DFT results

NdRu2Ge2 [I4/mmm], (100) surface, 4.2 Å film by TASK -> work function Φ 3.9 eV